[r2SCAN+rVV10] a free-standing (211) film of 5 cation layers cut from antipolar orthorhombic (Pbca) Hf0.5Zr0.5O2, indexed on a 10.0 × 5.2 × 5.1 Å cell, Hf and Zr in alternate planes, with 4 H2O taken up on each face per 90 Å² cell (remark: not checked against measurements; sensitive to the arrangement of H): average cation–OH bond length for OH coordinated to 2 cations on the higher-vacuum-level face = 2.21 Å, average partial charge (Bader) on OH attached to 2 cations on the face where the vacuum level is higher = -0.69 e, average bond length of H₂O bonded to 1 cation on the surface with the higher vacuum level = 2.28 Å, average partial charge (Bader) on H₂O attached to 1 cation on the face where the vacuum level is higher = 0.03 e
[r2SCAN+rVV10] freestanding (111)-oriented HfO₂ thin film 8 cation layers thick, cut from the ferroelectric orthorhombic Pca2_1 phase, polar along c, each face carrying 4 H₂O per 45 Å² surface cell (remark: not checked against measurements): average cation–OH bond length for 2-fold coordinated OH on the negative polar surface = 2.13 Å, avg. Bader partial charge of OH (bound to 2 cations, negative polar surface) = -0.68 e, mean Bader charge of H2O bound to no cations (at the polarization's negative face) = 0.00 e, average length of the bond from H₂O to its 1 coordinating metal ion at the negative polar termination = 2.29 Å, average Bader charge of H₂O coordinated to 1 cation on the negatively polarized surface = 0.02 e
[r2SCAN+rVV10] a free-standing (111) film of 5 cation layers cut from polar orthorhombic (Pca21) ZrO2, polar axis c, with 5 H2O taken up on each face per 46 Å² cell (remark: not checked against measurements): average cation–OH bond length for 2-fold coordinated OH on the negative polar surface = 2.16 Å, avg. Bader partial charge of OH (bound to 2 cations, negative polar surface) = -0.69 e, mean Bader charge of H2O bound to no cations (at the polarization's negative face) = 0.00 e, average length of the bond from H₂O to its 1 coordinating metal ion at the negative polar termination = 2.36 Å, average Bader charge of H₂O coordinated to 1 cation on the negatively polarized surface = 0.01 e